DFT results

Within DFT-PBEsol, K2Na2Ag2SbBi (Pm) is found to have a harmonic average of the effective mass of holes over crystal directions of 0.579 m_0, a GH of 9.15 GPa, a Young's modulus E in the Hill approximation of 24.01 GPa, a maximum phonon frequency at Γ (simulation cell) of 191.4 1/cm, an E_mix (ref. Na4Ag2SbBi and K4Ag2SbBi, both Amm2) of 24.72 meV per atom and a Poisson's ratio (Voigt–Reuss–Hill average) of 0.312.

Within DFT-r2SCAN, PtCs2F4BrCl (I4mm, No. 107) is found to have a harmonic average of the effective mass of holes over crystal directions of 2.009 m_0.

Al2MoO6 (P42/mnm) was studied in DFT-r2SCAN, where its harmonic average of the effective mass of holes over crystal directions equals 1.706 m_0.

BiSeBr (P3m1, No. 156) was studied in DFT (LDA), where its harmonic average of the effective mass of holes over crystal directions equals 0.700 m_0.

A sheet of HgTeCl (P-1, No. 2) (2 layers) was studied in rVV10, where its harmonic average of the effective mass of holes over crystal directions equals 0.202 m_0.

Within OFR2, CrPbO4 (I41/a, No. 88) is found to have a harmonic average of the effective mass of holes over crystal directions of 0.961 m_0.

Within DFT-PBEsol, Tl2S2Te (Cmc21) (remark: doubtful: the gap is so narrow that the bands may be inverted) is found to have a harmonic average of the effective mass of holes over crystal directions of 1.434 m_0.

SnCdRbCsTe4 (I222, No. 23) was studied in DFT-r2SCAN, where its harmonic average of the effective mass of holes over crystal directions equals 0.604 m_0 and its E_mix (ref. Rb2CdSnTe4 and Cs2CdSnTe4, both I-42m) equals 3.340 meV per atom.

Ag2NaAsO4 (I-42m, No. 121) was studied in r²SCAN+D3(BJ)-ATM (remark: doubtful), where its harmonic average of the effective mass of holes over crystal directions equals 3.381 m_0.

Within SCAN, Pb4RbCs3Br12 (Im-3m, No. 229) is found to have a harmonic average of the effective mass of holes over crystal directions of 0.177 m_0.

Cd4Mg2TeSe5 (P1, No. 1) was studied in DFT-PBEsol, where its harmonic average of the effective mass of holes over crystal directions equals 0.286 m_0 and its E_mix (ref. MgCd2Te3 and MgCd2Se3, both Cc) equals 11.06 meV per atom.

Fe4Sb4Se3S (P1) was studied in DFT-PBEsol (remark: doubtful), where its harmonic average of the effective mass of holes over crystal directions equals 0.826 m_0.

Rb2BaSn2Se4 (C2/m) was studied in DFT-PBEsol (remark: doubtful), where its harmonic average of the effective mass of holes over crystal directions equals 0.627 m_0.

Within HSE12s, Sr2P2O7 (C2/m, No. 12) (remark: doubtful) is found to have a harmonic average of the effective mass of holes over crystal directions of 2.738 m_0.

AgNaFr2S2 (C2/m, No. 12) was studied in DFT-r2SCAN, where its harmonic average of the effective mass of holes over crystal directions equals 1.250 m_0 and its E_mix (ref. FrAgS and FrNaS, both Cmcm) equals -10.62 meV per atom.

Within DFT-PBEsol, ZnAgPO4 (I-4, No. 82) (remark: doubtful) is found to have a harmonic average of the effective mass of holes over crystal directions of 3.969 m_0.